Computed values

Q: What does r2SCAN+rVV10 give for Y$_{5}$ZnTe$_{4}$ [I4/m]?
A: The Y 4d projected DOS at the Fermi level (states/eV per Y atom) is 0.49, the Zn 3d projected DOS at the Fermi level (states/eV per Zn atom) is 0.013, the Te 5s projected DOS at the Fermi level (states/eV per Te atom) is 0.005 and the Te 5p projected DOS at the Fermi level (states/eV per Te atom) is 0.066.

Task: estimate the r2SCAN+rVV10 result for Sr$_{2}$MgPd$_{4}$Bi$_{3}$ [P$\bar{4}$m2].
Answer: Sr 4d projected DOS at the Fermi level (states/eV per Sr atom) 0.40, Pd 4d projected DOS at the Fermi level (states/eV per Pd atom) 0.29, Bi 6s projected DOS at the Fermi level (states/eV per Bi atom) 0.047 and Bi 6p projected DOS at the Fermi level (states/eV per Bi atom) 0.54

Q: What does r2SCAN meta-GGA give for La4Ni3Pt [Pmm2]?
A: The La 5d projected DOS at the Fermi level (states/eV per La atom) is 0.87, the La 4f projected DOS at the Fermi level (states/eV per La atom) is 0.086, the Ni 3d projected DOS at the Fermi level (states/eV per Ni atom) is 0.29 and the Pt 5d projected DOS at the Fermi level (states/eV per Pt atom) is 0.12.

Q: What does r2SCAN meta-GGA give for Ag$_{2}$InSn$_{2}$ [P$\bar{1}$]?
A: The Ag 4d projected DOS at the Fermi level (states/eV per Ag atom) is 0.041, the In 5s projected DOS at the Fermi level (states/eV per In atom) is 0.10, the In 5p projected DOS at the Fermi level (states/eV per In atom) is 0.30, the Sn 5s projected DOS at the Fermi level (states/eV per Sn atom) is 0.076 and the Sn 5p projected DOS at the Fermi level (states/eV per Sn atom) is 0.35.

Q: What does r2SCAN meta-GGA give for Y$_{5}$PtCu$_{4}$ [P4/mmm]?
A: The Y 4d projected DOS at the Fermi level (states/eV per Y atom) is 0.73, the Pt 5d projected DOS at the Fermi level (states/eV per Pt atom) is 0.22 and the Cu 3d projected DOS at the Fermi level (states/eV per Cu atom) is 0.10.

Q: What does r2SCAN+rVV10 give for CsAgPb$_{2}$Cl$_{7}$ [I$\bar{4}$m2]?
A: The Ag 4d projected DOS at the Fermi level (states/eV per Ag atom) is 0.41, the Pb 6s projected DOS at the Fermi level (states/eV per Pb atom) is 0.32, the Pb 6p projected DOS at the Fermi level (states/eV per Pb atom) is 0.044 and the Cl 3p projected DOS at the Fermi level (states/eV per Cl atom) is 0.30.

Task: estimate the r2SCAN meta-GGA result for Zr$_{5}$SiSb$_{2}$ [I4/mcm].
Answer: Zr 4d projected DOS at the Fermi level (states/eV per Zr atom) 0.80, Si 3p projected DOS at the Fermi level (states/eV per Si atom) 0.087, Sb 5s projected DOS at the Fermi level (states/eV per Sb atom) 0.009 and Sb 5p projected DOS at the Fermi level (states/eV per Sb atom) 0.089

Q: What does r2SCAN meta-GGA give for rhombohedral Y2Fe17N3 [R-3m]?
A: The Y 4d projected DOS at the Fermi level (states/eV per Y atom) is 0.32, the Fe 3d projected DOS at the Fermi level (states/eV per Fe atom) is 0.34 and the N 2p projected DOS at the Fermi level (states/eV per N atom) is 0.26.

Task: estimate the r2SCAN meta-GGA result for CoIrPt$_{6}$ [I4/mmm].
Answer: Co 3d projected DOS at the Fermi level (states/eV per Co atom) 0.82, Ir 5d projected DOS at the Fermi level (states/eV per Ir atom) 0.94 and Pt 5d projected DOS at the Fermi level (states/eV per Pt atom) 0.62

Task: estimate the r2SCAN meta-GGA result for Ti$_{4}$Cr$_{3}$Mn$_{5}$ [Amm2].
Answer: Ti 3d projected DOS at the Fermi level (states/eV per Ti atom) 0.57, Cr 3d projected DOS at the Fermi level (states/eV per Cr atom) 0.50 and Mn 3d projected DOS at the Fermi level (states/eV per Mn atom) 0.47

Q: What does r2SCAN meta-GGA give for HfNiCu [Cmmm]?
A: The Hf 5d projected DOS at the Fermi level (states/eV per Hf atom) is 0.44, the Ni 3d projected DOS at the Fermi level (states/eV per Ni atom) is 0.22 and the Cu 3d projected DOS at the Fermi level (states/eV per Cu atom) is 0.049.

Task: estimate the r2SCAN meta-GGA result for TiCo3Ga2 [P-3m1].
Answer: Ti 3d projected DOS at the Fermi level (states/eV per Ti atom) 0.29, Co 3d projected DOS at the Fermi level (states/eV per Co atom) 0.28, Ga 4s projected DOS at the Fermi level (states/eV per Ga atom) 0.014 and Ga 4p projected DOS at the Fermi level (states/eV per Ga atom) 0.12

Task: estimate the r2SCAN meta-GGA result for YSc$_{2}$ZrO [P4/mmm].
Answer: Y 4d projected DOS at the Fermi level (states/eV per Y atom) 0.73, Sc 3d projected DOS at the Fermi level (states/eV per Sc atom) 0.72, Zr 4d projected DOS at the Fermi level (states/eV per Zr atom) 1.25 and O 2p projected DOS at the Fermi level (states/eV per O atom) 0.027

Q: What does r2SCAN meta-GGA give for Heusler Pd$_{2}$MnSb?
A: The Pd 4d projected DOS at the Fermi level (states/eV per Pd atom) is 0.21, the Mn 3d projected DOS at the Fermi level (states/eV per Mn atom) is 0.21, the Sb 5s projected DOS at the Fermi level (states/eV per Sb atom) is 0.058 and the Sb 5p projected DOS at the Fermi level (states/eV per Sb atom) is 0.44.

Task: estimate the r2SCAN meta-GGA result for Ag$_{4}$Au$_{8}$Si [Pmm2].
Answer: Ag 4d projected DOS at the Fermi level (states/eV per Ag atom) 0.042, Au 5d projected DOS at the Fermi level (states/eV per Au atom) 0.084 and Si 3p projected DOS at the Fermi level (states/eV per Si atom) 0.53

Q: What does r2SCAN meta-GGA give for YFeB$_{2}$ [Pnma]?
A: The Y 4d projected DOS at the Fermi level (states/eV per Y atom) is 0.20, the Fe 3d projected DOS at the Fermi level (states/eV per Fe atom) is 0.63 and the B 2p projected DOS at the Fermi level (states/eV per B atom) is 0.099.

Task: estimate the r2SCAN meta-GGA result for Sr$_{2}$MgPt$_{3}$Zn$_{4}$ [P$\bar{4}$m2].
Answer: Sr 4d projected DOS at the Fermi level (states/eV per Sr atom) 0.49, Pt 5d projected DOS at the Fermi level (states/eV per Pt atom) 0.22 and Zn 3d projected DOS at the Fermi level (states/eV per Zn atom) 0.009

Q: What does r2SCAN meta-GGA give for Ca$_{2}$RuGaN [P4/mmm]?
A: The Ca 3d projected DOS at the Fermi level (states/eV per Ca atom) is 0.15, the Ru 4d projected DOS at the Fermi level (states/eV per Ru atom) is 0.43, the Ga 4s projected DOS at the Fermi level (states/eV per Ga atom) is 0.025, the Ga 4p projected DOS at the Fermi level (states/eV per Ga atom) is 0.39 and the N 2p projected DOS at the Fermi level (states/eV per N atom) is 0.098.

Q: What does r2SCAN meta-GGA give for Mg$_{4}$AgGa [C2/m]?
A: The Ag 4d projected DOS at the Fermi level (states/eV per Ag atom) is 0.032, the Ga 4s projected DOS at the Fermi level (states/eV per Ga atom) is 0.089 and the Ga 4p projected DOS at the Fermi level (states/eV per Ga atom) is 0.42.

Q: What does r2SCAN meta-GGA give for YbAgSn [P$\bar{6}$m2]?
A: The Yb 5d projected DOS at the Fermi level (states/eV per Yb atom) is 0.13, the Yb 4f projected DOS at the Fermi level (states/eV per Yb atom) is 2.13, the Ag 4d projected DOS at the Fermi level (states/eV per Ag atom) is 0.023, the Sn 5s projected DOS at the Fermi level (states/eV per Sn atom) is 0.006 and the Sn 5p projected DOS at the Fermi level (states/eV per Sn atom) is 0.15.

Q: What does r2SCAN meta-GGA give for CaIrSiN [P4/nmm]?
A: The Ca 3d projected DOS at the Fermi level (states/eV per Ca atom) is 0.064, the Ir 5d projected DOS at the Fermi level (states/eV per Ir atom) is 0.23, the Si 3p projected DOS at the Fermi level (states/eV per Si atom) is 0.062 and the N 2p projected DOS at the Fermi level (states/eV per N atom) is 0.061.

Q: What does r2SCAN meta-GGA give for Ti2NbRu [P4/mmm]?
A: The Ti 3d projected DOS at the Fermi level (states/eV per Ti atom) is 0.85, the Nb 4d projected DOS at the Fermi level (states/eV per Nb atom) is 0.83 and the Ru 4d projected DOS at the Fermi level (states/eV per Ru atom) is 0.21.

Task: estimate the r2SCAN meta-GGA result for La$_{5}$Pb$_{3}$C [P6$_{3}$/mcm].
Answer: La 5d projected DOS at the Fermi level (states/eV per La atom) 0.73, La 4f projected DOS at the Fermi level (states/eV per La atom) 0.080, Pb 6s projected DOS at the Fermi level (states/eV per Pb atom) 0.008, Pb 6p projected DOS at the Fermi level (states/eV per Pb atom) 0.68 and C 2p projected DOS at the Fermi level (states/eV per C atom) 0.27

Q: What does r2SCAN meta-GGA give for ZrHg$_{3}$ [Pm$\bar{3}$m]?
A: The Zr 4d projected DOS at the Fermi level (states/eV per Zr atom) is 2.40 and the Hg 5d projected DOS at the Fermi level (states/eV per Hg atom) is 0.037.